DFT results

Task: estimate the PET-OMat-S+D3(BJ) (machine-learned potential) result for rhombohedral Cr2 O11 Ta2 [R-3m].
Answer: atomic volume 14.7 Å^3/atom

Task: estimate the HSE result for the tetragonal Al3 Y4 Zn1 (110) surface [P4/mmm] (slab thickness = 5.0 Å).
Answer: workfunction 3.05 eV

Task: estimate the GGA-PBEsol result for the hexagonal Al1 Pd6 Sn2 (10-10) surface [P-62m] (slab thickness = 6.1 Å).
Answer: surface energy per unit area 1.40 J/m2

Q: What does MACE-MPA-0 (machine-learned potential) give for the tetragonal Ni5 Sc4 Zr1 (101) surface [P4/mmm] (slab thickness = 6.1 Å)?
A: The surface energy per unit area is 1.57 J/m2.

Q: What does GGA-PBEsol give for La3CrO [Pm-3m]?
A: The net spin moment is 0.70 μ_B/atom.

Q: What does HSE give for tetragonal Cd3 Mg1 S4 [P-4m2]?
A: The calculated largest energy gap near the Fermi level is 2.575 eV and the calculated energy gap between occupied and unoccupied states is 2.575 eV.

Task: estimate the HSE result for monoclinic As2 P1 Sb1 Si2 Zn2 [C2].
Answer: direction-averaged hole mass mh (harmonic mean) 0.198 mₑ and energy relative to the composition-weighted average of Zn2Si2PAs3 and Zn2Si2PSb3 in their C2 forms 11.80 meV per atom

Q: What does r²SCAN give for a S atom occupying a Cl lattice site (site 2 of 2) in rhombohedral Ca1 Cl6 Na2 Pb1 [R3] (substituted fraction x = 1/18)?
A: The net spin magnetic moment per cell is 1 μ_B and the largest atomic spin magnetic moment is 0.765 μ_B.

Task: estimate the vdW-DF3-opt2 result for neutral Zn on the Ga site in rhombohedral Ca2 Ga2 Sr1 Zn2 [R-3m] (28-atom supercell).
Answer: D(E) averaged from about 0.4 eV below to about 0.4 eV above EF 0.495 states/eV per atom

Q: What does GGA-PBEsol give for orthorhombic Fe1 Nb8 [Fmmm]?
A: The D(E) averaged from about 0.2 eV below to about 0.2 eV above EF is 0.982 states/eV per atom, the G_VRH is 48.88 GPa, the Young's modulus (Voigt–Reuss–Hill average) is 135.1 GPa, the Poisson's ratio from the Hill-averaged bulk and shear moduli is 0.382, the aggregate compressional wave velocity VP is 5.382 km s⁻¹ and the speed of sound (shear waves, polycrystal) is 2.348 km s⁻¹.

Q: What does rev-vdW-DF2 give for the monoclinic Ge1 Ir1 Se1 (100) surface [P21] (slab thickness = 11.2 Å) (remark: doubtful: it includes the strain energy of another functional's geometry)?
A: The surface energy per unit area is 1.10 J/m2.

Q: What does GGA-PBEsol give for tetragonal Cu1 Ga2 Hf2 [P4/mbm]?
A: The G_VRH is 72.81 GPa, the Young's modulus (Voigt–Reuss–Hill average) is 185.6 GPa, the elastic stiffness constant C11 is 187.1 GPa, the elastic stiffness constant C12 is 126.7 GPa, the elastic stiffness constant C13 is 96.76 GPa and the elastic stiffness constant C33 is 219.9 GPa.

Task: estimate the GGA-PBEsol result for a neutral Ti-on-Zr antisite in ZrTiN2 [I41/amd] (32-atom cell, from the pure elements).
Answer: defect formation energy 0.03 eV

Task: estimate the BLYP result for neutral Ru on the Mg site in cubic Co1 Mg1 Ru1 V1 [F-43m] (32-atom cell, μi = μi(pure element)) (remark: doubtful: it includes the strain energy of another functional's geometry).
Answer: defect formation energy 1.82 eV

Task: estimate the r²SCAN result for a neutral Te vacancy (site 3 of 3) in Ba2AlTe4 [P21/m] (28-atom cell).
Answer: average outward displacement of the defect's nearest neighbors 1.013 angstrom and largest atomic shift in the host crystal 1.020 angstrom

Task: estimate the HSE result for rhombohedral Al1 Cr3 Mn2 Se8 [R-3m].
Answer: calculated energy gap 1.17 eV

Task: estimate the HISS result for triclinic Au2 Cu2 Pt3 [P-1].
Answer: calculated energy gap 0.00 eV

Task: estimate the HSE result for Ti6PdSb [Pm-3].
Answer: atomic volume 16.7 Å^3/atom

Q: What does vdW-DF-cx give for tetragonal Cl4 Cs1 H2 Rb1 [I422]?
A: The elastic stiffness constant C44 is 3.14 GPa, the Poisson's ratio from the Hill-averaged bulk and shear moduli is 0.345, the aggregate compressional wave velocity VP is 2.795 km s⁻¹, the speed of sound (shear waves, polycrystal) is 1.361 km s⁻¹ and the θD from the mean sound velocity is 150.5 K.

Q: What does PET-OMat-S (machine-learned potential) give for monoclinic Al5 Co2 Rh2 Ru1 [Cm]?
A: The E_form is -0.82 eV per atom.

Q: What does PET-OMAD-S+D3(BJ) (machine-learned potential) give for trigonal Al1 S3 Si1 [P-31m]?
A: The G_VRH is 27.06 GPa, the Young's modulus (Voigt–Reuss–Hill average) is 67.40 GPa, the elastic stiffness constant C11 is 179.0 GPa, the elastic stiffness constant C12 is 49.75 GPa, the elastic stiffness constant C13 is -16.72 GPa and the elastic stiffness constant C33 is 73.40 GPa.

Q: What does GGA-PBEsol give for the (100) surface of Hf2CoSn [P21/m] (16.3 Å film)?
A: The D(E) averaged from about 0.2 eV below to about 0.2 eV above EF is 0.808 states/eV per atom.

Task: estimate the LAK result for Tl substituting for In in SrPt4In [F-43m] (1 in 4).
Answer: D(E) averaged from about 0.4 eV below to about 0.4 eV above EF 0.353 states/eV per atom

Task: estimate the HSE result for a Bi atom occupying a Ge lattice site in orthorhombic Cu2 Ge1 S3 [Imm2] (substituted fraction x = 1/5).
Answer: energy of substitution 1.13 eV